DFT results

With transition-state theory on r2SCAN+rVV10, we obtain for the reaction O-H* + CCTBA → O-Co2(CO)6(C6H10·H)* (CCTBA = dicobalt hexacarbonyl tert-butylacetylene) on amorphous SiO2 with a methylated surface, used as a model of SiOCH, having 2.8 Si-CH3 and 1.4 OH per square nanometer (1.45 nm² surface unit cell, gas-phase pressure of 10 Pa) (remark: this method missed its lab check on sticking probabilities; a lower path may exist; one patch of a glass that a learned potential made; the slab may have a lower form; with estimated vibrations) a lg(A/s⁻¹) for the forward reaction of the adsorbed reactant, T = 250 °C of 11.4 and a log10 of the first-order rate constant for reaction of the adsorbed species, in s⁻¹, at 250 °C of -8.3.
With transition-state theory on optB88-vdW//r2SCAN+rVV10, we obtain for bis(ethylcyclopentadienyl)ruthenium adsorbed on a full inhibitor layer of butylsilane (bound by SiH3(nBu) → SiC4H10* + H2; 6.3 per nm²), less one molecule per cell, on bare ruthenium(0001) (1.57 nm² surface unit cell, gas-phase pressure of 10 Pa) (remark: not checked against measurements; the reference layer relaxed to a lower form; with estimated vibrations) a log10 of the fractional coverage of physisorbed or chemisorbed intact molecules in equilibrium with the gas at 250 °C, not counting reactions of -6.8.
Calculations on the reaction Ru(tmm)(CO)3 → Ru(tmm)(CO)2* + CO* (Ru(tmm)(CO)3 = tricarbonyl(trimethylenemethane)ruthenium) at a full inhibitor layer of octylphosphonic acid (bound by OctPO3H2 → PC8H18O3* + ½ H2; 5.4 per nm²), less one molecule per cell, on bare copper(111) (1.48 nm² surface unit cell, gas-phase pressure of 10 Pa) with transition-state theory on optB88-vdW//r2SCAN+rVV10 (remark: not checked against measurements; a structure isn't fully relaxed; a surface atom is drawn up, over an unknown barrier; from a constrained structure, not a true saddle; the inhibitors move aside, over an unknown barrier; the reference layer relaxed to a lower form; with estimated vibrations) yield a log10 of the first-order rate constant for reaction of the adsorbed species, in s⁻¹, at 250 °C of -22.9.
With r2SCAN+rVV10, we obtain for HfCl4 adsorbed on a full inhibitor layer of pivalic acid (bound by tBuCOOH + OH* → C5H9O2* + H2O; 3.3 per nm²), less one molecule per cell, on a-HfO2 (6.7 OH/nm²) (simulation cell cross-section 1.19 nm²) (remark: one patch of a glass that a learned potential made) a shortest Cl–Hf distance between the molecule and the surface (Cl in the molecule, Hf in the surface) of 2.81 Å, a shortest Hf–O distance between the molecule and the surface (Hf in the molecule, O in the surface) of 2.10 Å, a z-position of the precursor Hf relative to the top heavy atom of the undisturbed layer of -2.9 Å and a Bader net charge of the adsorbate of -0.07 e.
Calculations on the reaction Mo(CO)6 → MoC6O6(NH2)* (in which the surface's Si-N bond parts, with what it took from the surface in brackets) at a full inhibitor layer of octylphosphonic acid (bound by OctPO3H2 + NH2* → PC8H18O3* + NH3; 4.3 per nm²) on amorphous Si3N4 with 4.3×10¹⁴ cm⁻² NH2 and 4.3×10¹⁴ cm⁻² NH (simulation cell cross-section 1.16 nm²) with rev-vdW-DF2//r2SCAN+rVV10 (remark: not checked against measurements; from a constrained structure, not a true saddle; its edge-sharing tetrahedra may be unusually reactive; one patch of a glass that a learned potential made; other bonds change too; the slab has a lower form) yield a ΔETS (vs. separated reactants) of 8.00 eV, a reaction barrier from the adsorbed state of 8.39 eV and a shift of the transition-state energy by the inhibitor, inhibited less uninhibited surface, each at its best site of 6.97 eV.
With r2SCAN+rVV10, we obtain for HfI4 adsorbed on a full inhibitor layer of butanethiol (bound by BuSH → C4H9S* + ½ H2; 6.1 per nm²), less one molecule per cell, on bare tungsten(110) (simulation cell cross-section 1.48 nm²) (remark: not checked against measurements; the reference layer relaxed to a lower form) a molecular E_ads, negative for exothermic adsorption of -0.55 eV.
With transition-state theory on rev-vdW-DF2//r2SCAN+rVV10, we obtain for the reaction Si2Cl6 → SiCl3* + SiCl3* at a full inhibitor layer of butanethiol (bound by BuSH → C4H9S* + ½ H2; 5.6 per nm²) on bare TiN(100) (1.78 nm² cell, gas at 10 Pa) (remark: not checked against measurements; from a constrained structure, not a true saddle; the inhibitors move aside, over an unknown barrier; the reference layer relaxed to a lower form; with estimated vibrations) a log10 of the first-order rate constant for reaction of the adsorbed species, in s⁻¹, at 400 °C of -34.9.
Calculations on the reaction MoCl5 → MoCl4* + Cl* on Ge(100)-(2×1), with one H on each dimer atom (1.28 nm² cell, gas at 10 Pa) with transition-state theory on HSE06-D3(BJ)//r2SCAN+rVV10 (remark: r2SCAN+rVV10 missed its lab check on sticking probabilities; a lower path may exist; an electron probably moves on adsorption; its electronic state is in doubt; with estimated vibrations) yield a log10 of the first-order rate constant for reaction of the adsorbed species, in s⁻¹, at 250 °C of 4.8.
With r2SCAN+rVV10, we obtain for the reaction Si-H* + Hf(MeCp)2Me(OMe) → Si-Hf(MeCp)2(OMe)* + CH4 (Hf(MeCp)2Me(OMe) = methoxo(methyl)bis(methylcyclopentadienyl)hafnium) on (110) face of silicon in which every outermost atom carries one hydrogen atom (simulation cell cross-section 1.25 nm²) (remark: not checked against measurements) a final-state energy with products adsorbed, relative to reactants at infinite separation of -0.55 eV, a ΔE, separated reactants → separated products of -0.38 eV, a reaction energy including product desorption, relative to the separated reactants, with the surface annealed of -0.63 eV and a desorption energy of the gaseous by-product of 0.17 eV.
Calculations on the reaction MoCl5 → MoCl4* + Cl* at a full inhibitor layer of aniline (bound by aniline + OH* → C6H6N* + H2O; 3.8 per nm²) on amorphous RuO2 film on Ru(0001) bearing 3.8 OH/nm² (model of the native oxide on Ru) (1.57 nm² surface unit cell, gas-phase pressure of 10 Pa) with transition-state theory on optB88-vdW//r2SCAN+rVV10 (remark: not checked against measurements; from a constrained structure, not a true saddle; its electronic state is in doubt; one patch of a glass that a learned potential made; the adsorbed precursor is ionized, so this holds only at about one per cell; the product can fall back, so it assumes a further step that takes 1 s; the top may be a constrained point on the way into the layer; with estimated vibrations) yield a log10 of net reaction events per site per second at 250 °C, disregarding competing reactions of -6.8, a log10 of net reaction events per site per second at 400 °C, disregarding competing reactions of -8.6 and a log10 of net reaction events per site per second at 550 °C, disregarding competing reactions of -9.6.
Calculations on the reaction Hf(MeCp)2Me2 → HfC13H17* + CH3* (Hf(MeCp)2Me2 = dimethylbis(methylcyclopentadienyl)hafnium) on amorphous MoO3, OH coverage 4.1 nm⁻² (native MoOx model) (simulation cell cross-section 1.46 nm²) with r2SCAN+rVV10 (remark: this method missed its lab check on barriers; a higher saddle may lie on the way; a spin crossing wasn't calculated; its electronic state is in doubt; one patch of a glass that a learned potential made; the path was followed in a higher electronic state) yield a reaction barrier from the adsorbed state of 0.72 eV and a ΔETS (vs. separated reactants) of -0.27 eV.
With transition-state theory on r2SCAN+rVV10, we obtain for the reaction Hf(NMe2)4 → C8H23HfN4* + H* (by C-H scission, on the surface's metal atoms; Hf(NMe2)4 = tetrakis(dimethylamido)hafnium) on bare β-Mo2N(001) (1.44 nm² surface unit cell, gas-phase pressure of 10 Pa) (remark: this method missed its lab check on sticking probabilities; r2SCAN+rVV10's magnetism here may be an artefact; the slab has a lower form) an Arrhenius parameter Ea for the rate constant from the adsorbed state at 250 °C of 0.48 eV, a lg(A/s⁻¹) for the forward reaction of the adsorbed reactant, T = 250 °C of 12.8, a log10 of the first-order rate constant for reaction of the adsorbed species, in s⁻¹, at 250 °C of 8.1 and a lg of the reactive collision probability at the surface at 250 °C of 0.0.
Calculations on the reaction MoCl5 → MoCl4* + Cl* at a full inhibitor layer of ethanol (bound by EtOH + OH* → C2H5O* + H2O; 4.5 per nm²) on monoclinic ZrO2(-111), hydroxylated (4.5 bridging OH per nm²) (1.33 nm² surface unit cell, gas-phase pressure of 10 Pa) with transition-state theory on r2SCAN+rVV10 (remark: not checked against measurements; from a constrained structure, not a true saddle; in the adsorbed product the ligand only bridges to the surface; no saddle was found; the product can fall back, so it assumes a further step that takes 1 s; with estimated vibrations) yield a log10 of net reaction events per site per second at 250 °C, disregarding competing reactions of -3.5, a log10 of net reaction events per site per second at 400 °C, disregarding competing reactions of -5.8 and a log10 of net reaction events per site per second at 550 °C, disregarding competing reactions of -7.3.
With transition-state theory on optB88-vdW//r2SCAN+rVV10, we obtain for H2 adsorbed on Cu2O(100) with 5.6 bridging OH per nm² (a model of copper's native oxide), carrying the product of Mo(C6H6)2 → C12H11Mo* + H* (by C-H scission) (1.43 nm² surface unit cell, gas-phase pressure of 10 Pa) (remark: not checked against measurements; the precursor's own reaction is doubtful) a log10 of the fractional coverage of physisorbed or chemisorbed intact molecules in equilibrium with the gas at 250 °C, not counting reactions of -7.6.
With r2SCAN+rVV10, we obtain for the reaction RuCpEt(CO)2 → C9H9O2Ru* + H* (by C-H scission; RuCpEt(CO)2 = dicarbonyl(cyclopentadienyl)(ethyl)ruthenium) on wurtzite CoO(0001) with 5.7 bridging OH per nm² (a model of native cobalt oxide) (simulation cell cross-section 1.40 nm²) a dTS(H–O) of the bond formed in the reaction of 1.33 Å, a dTS(C–Co) of the bond formed in the reaction of 2.40 Å, a dTS(C–H) of the bond cleaved in the reaction of 1.32 Å and a minimum possible magnitude of the transition state's imaginary frequency of 1082 1/cm.
Calculations on the reaction Ru(tmm)(CO)3 → Ru(tmm)(CO)2* + CO (Ru(tmm)(CO)3 = tricarbonyl(trimethylenemethane)ruthenium) at a full inhibitor layer of (dimethylamino)trimethylsilane (bound by SiMe3(NMe2) → SiC4H12N* + CH3*; 0.9 per nm²) on bare amorphous Al2O3 (1.11 nm² cell) with r2SCAN+rVV10 (remark: an unconfirmed saddle; one patch of a glass that a learned potential made) yield a transition-state Bader charge of the reacting O atom of -1.64 e, a transition-state Bader charge of the reacting Ru atom of 0.86 e and a transition-state Bader charge of the reacting C atom of 1.14 e.